First-principles data

Q: What does DFT (PBEsol) give for Ga<sub>4</sub>SeS<sub>3</sub>Te<sub>2</sub> (space group Cm, monoclinic) (remark: doubtful)?
A: The mean electron mass is 0.37 electron masses.